DFT results

HSE06 gives orthorhombic CaLaAlSn (No. 38) (with the lattice vectors of CaLaGaSn) a density of states within about 0.2 eV of the Fermi energy of 0.391 states/eV per atom, a mean Fermi velocity ⟨vF⟩ of 3.974 10⁵ m/s, a Voigt–Reuss–Hill shear modulus of 31.93 GPa, a Young's modulus E in the Hill approximation of 79.97 GPa, a ν_VRH of 0.252 and a polycrystalline P-wave velocity of 4.595 km s⁻¹.

PET-OMat-S (machine-learned potential) predicts that tetragonal HfTiRu3 (No. 99) has a lowest Γ-point phonon frequency excluding acoustic modes (imaginary reported as negative) of 11.65 cm-1.

PBEsol predicts that cubic Ba2GaSbO6 (No. 225) has a me* of 0.13 mₑ.

mBEEF gives Ca3Sc2O6 (I4/mmm) (on the lattice of Ca3Al2O6) a computed band gap of 3.7 eV.

r2SCAN gives CdZn4Se3Te2 (Cm) a Voigt–Reuss–Hill shear modulus of 24.27 GPa, a Young's modulus E in the Hill approximation of 63.49 GPa, a ν_VRH of 0.308, a polycrystalline P-wave velocity of 3.982 km s⁻¹ and a polycrystalline shear wave velocity of 2.097 km s⁻¹.

HSE06 gives ZnGeS3 (R-3) a crystal density of 3.757 g/cc, a mean nearest-neighbour (NN) spacing of 2.294 angstrom, a unit-cell parameter a of 6.104 angstrom, a c-axis length of 19.25 angstrom and a mean distance between the sulfur site and the 3 closest atoms of 2.355 angstrom.

r2SCAN gives monoclinic Co3Ni2Cu (No. 12) a mean distance between the nickel site and the 12 closest atoms of 2.488 angstrom.

r2SCAN gives monoclinic LuBiO4 (No. 14) (+1% axial strain in the [001] direction) a mean atomic volume of 13 A^3/atom.

r2SCAN gives trigonal Ca3Al3Ge2NbO14 (No. 150) a Voigt–Reuss–Hill shear modulus of 45.87 GPa, a Young's modulus E in the Hill approximation of 120.9 GPa, a C11 of 151.9 GPa, a C12 of 78.83 GPa and a C13 of 79.04 GPa.

LDA predicts that cubic CrAu3 (No. 221) (spin spiral with a rotation angle of 120°) has a computed band gap of 0.0 eV.

LDA predicts that WC-type NbN (+4.5% shear, axes [0001] and [11-20]) has a density of states within about 0.2 eV of the Fermi energy of 0.137 states/eV per atom, an energy difference ΔE with respect to the unstrained lattice of 16.16 meV atom⁻¹ and a τ of 10.87 GPa.

MS1 gives tetragonal LaNiRhSn2 (No. 129) (remark: doubtful: it includes the strain energy of another functional's geometry) a formation energy from the elements of -0.8 eV atom⁻¹.

N12 predicts that ZrTiSn2Se2 (P4mm) (at 2 GPa) has a density of states within about 0.2 eV of the Fermi energy of 0.420 states/eV per atom.

PBEsol gives SnHg3S4 (P-43m) (-1% biaxial strain in the (001) plane) a mean atomic volume of 27 A^3/atom.

PET-OMat-S (machine-learned potential) predicts that rhombohedral Sc4CdCu2Zn (No. 166) (biaxial ε∥ = -1.5%, (0001) plane) has a mean atomic volume of 19 A^3/atom.

HSE06 gives tetragonal BaSrTe2 (No. 123) a formation energy from the elements of -2.0 eV atom⁻¹.